[LAK on r²SCAN geometries] rutile GeO2:Ta (P42/mnm) with Ta_Ge on 6.25% of Ge sites, 2.2×10²¹ cm⁻³, periodic charge-neutral doping, pristine r2SCAN lattice constants, SOC not included (remark: not checked against measurements): mean energy of the majority-spin Ta d level in the conduction band relative to the VBM = 5.18 eV, E_min(Ta d, majority spin, CB) − E_VBM = 4.76 eV, top of the Ta d level in the majority-spin channel of the conduction band above the valence band maximum = 5.45 eV, electron filling of the spin-majority Ta d-derived level in the conduction band = 0.0 %, share on Ta of the majority-spin Ta d level in the conduction band = 66 %